PBEsol gives a neutral vacancy on the cobalt sublattice (VCo) in Co₂ZrSi₂ in I4/mmm (25-atom cell, chemical potentials of the pure elements) an energy of formation of 1.56 eV.
PET-OMAD-S (machine-learned potential) predicts that neutral antisite silicon on the germanium sublattice (SiGe) in GeSi₃ in Pmm2 (+1% equibiaxial strain in (100) ∥ cubic {110}, supercell size: 32 atoms, μ at the Si-rich limit) has an energy of formation of 0.03 eV.
PBEsol gives a neutral vacancy on the calcium sublattice (VCa) in CaZrPt₆B in P4mm (36-atom cell, chemical potentials of the pure elements) an energy of formation of 3.81 eV.
revTPSS predicts that a neutral vacancy on the boron sublattice (VB) (site 1 of 2) in ReRuB₄ in P-6m2 (24-atom cell, chemical potentials of the pure elements) (remark: doubtful: it includes the strain energy of another functional's geometry) has an energy of formation of 2.55 eV.
PBE predicts that a neutral vacancy on the silicon sublattice (VSi) in a sheet of Pb₃SiC₂ (24-atom cell, chemical potentials of the pure elements) (remark: doubtful: it includes the strain energy of another functional's geometry) has an energy of formation of 2.03 eV.
LDA gives neutral nitrogen in an interstitial position (Nᵢ) in Ag₃Al₄ in I4/mmm (35-atom simulation cell, Ag-rich chemical potentials) (remark: doubtful: it includes the strain energy of another functional's geometry) an energy of formation of -0.75 eV.
AM05 gives neutral antisite selenium on the silicon sublattice (SeSi) in Sr₅Si₂Se in P4/mmm (32-atom cell, chemical potentials of the pure elements) (remark: doubtful: it includes the strain energy of another functional's geometry) an energy of formation of -3.65 eV.
r²SCAN gives a neutral vacancy on the zirconium sublattice (VZr) (site 1 of 2) in Zr₃GeO₈ in Cmmm (24-atom cell, chemical potentials of the pure elements) an energy of formation of 16.82 eV.
PBE predicts that a neutral vacancy on the oxygen sublattice (VO) (next to 1 Hf and 2 Sn) in HfSnO₄ in Cmmm (24-atom cell, chemical potentials of the pure elements) has an energy of formation of 4.20 eV.
PBE predicts that a neutral native copper interstitial (Cuᵢ) in Al₂Cu in P-3m1 (27-atom simulation cell, Cu-rich chemical potentials) has an energy of formation of 1.46 eV.
PBE predicts that a neutral Zr vacancy in Zr3N4 in I-43d (28-atom cell, N-rich) (remark: doubtful: it includes the strain energy of another functional's geometry) has an energy of formation of 7.87 eV.
r²SCAN predicts that neutral antisite tin on the silicon sublattice (SnSi) (site 7 of 11) in SnSi₁₁ in Cm (36-atom simulation cell, Si-rich chemical potentials) has an energy of formation of -1.36 eV.
MACE-MPA-0 (machine-learned potential) predicts that a neutral Cl vacancy (site 1 of 2) in Na4Cl3Br in Immm (under -0.75% of biaxial strain in the (100) plane, 32-atom cell, from the pure elements) has an energy of formation of 3.71 eV.
PET-OMat-S (machine-learned potential) predicts that a neutral In-on-Al antisite in In2AlPSb2 in P3m1 (24-atom cell, from the pure elements) has an energy of formation of -0.06 eV.
PET-OMat-S+D3(BJ) (machine-learned potential) gives a neutral Mo-on-W antisite in WMoS3Te in P3m1 (24-atom cell, from the pure elements) an energy of formation of -0.19 eV.
LDA predicts that a neutral vacancy on the lead sublattice (VPb) in PbSnO₂ in I-4m2 (32-atom cell, chemical potentials of the pure elements) (remark: doubtful: it includes the strain energy of another functional's geometry) has an energy of formation of 2.54 eV.